DFT results

Ga3BAs2Sb2 (Pmm2) / r2SCAN / density 5.514 g/cc / avg. NN distance rNN 2.417 angstrom / a-axis lattice constant 4.003 angstrom / length of lattice vector b 4.005 angstrom / lattice parameter c 11.52 angstrom / ⟨d⟩ from the B site to its 4 NNs 2.323 angstrom
TiMo3 (P4/mmm) / r2SCAN / density 8.960 g/cc / avg. NN distance rNN 2.724 angstrom / a-axis lattice constant 4.446 angstrom / lattice parameter c 3.148 angstrom / d_min(Mo–any atom) 2.724 angstrom